Calculated properties

DFT-PBEsol gives substitutional Co on the Cu site (site 4 of 5) in Cu₅Pt₆ (P1, no. 1) (1 in 15) a density of states within about 0.4 eV of the Fermi energy of 0.815 states/eV per atom, a spin polarization around the Fermi energy of -12.66 %, a total magnetic moment per cell of 2.924 μB and a maximum spin magnetic moment on a single atom of 1.937 μB.